Calculated properties

Q: What does HSE06 give for the C(As)-C(As) complex in CuAu-I ordered InGaAs2 in P-4m2, #115 (modeled as an ordered alloy) (remark: shallow levels aren't counted)?
A: The highest stable charge is 2 e and the lowest stable charge is -2 e.

Q: What does HSE06 give for the Be(C)-H(i) complex in cubic diamond (C) (remark: shallow levels aren't counted)?
A: The highest stable charge is 0 e and the lowest stable charge is -1 e.

Q: What does HSE06 give for the Vac(Ge)-F(i) complex in Ge (remark: shallow levels aren't counted)?
A: The highest stable charge is 1 e and the lowest stable charge is -3 e.

Q: What does HSE06 give for the Cl(O)-F(O) complex in monoclinic ZrO2 (remark: shallow levels aren't counted)?
A: The highest stable charge is 4 e and the lowest stable charge is -2 e.

Task: estimate the HSE06 result for the B(C)-N(C) complex in 4H-SiC (remark: shallow levels aren't counted).
Answer: highest stable charge 1 e and lowest stable charge 0 e

Task: estimate the HSE06 result for the La(Hf) defect in HfO2 in Pca21, #29 (remark: the host may rearrange around La_Hf(+2); shallow levels aren't counted).
Answer: highest stable charge 2 e

Task: estimate the HSE06 result for the C(N)-Ca(Ga) complex in GaN (remark: C_N–Ca_Ga(+4) may not be converged; shallow levels aren't counted).
Answer: highest stable charge 4 e

Task: estimate the HSE06 result for Ge on Al's site next to a vacancy of N in wurtzite AlN in P63mc (remark: shallow levels aren't counted).
Answer: highest stable charge 3 e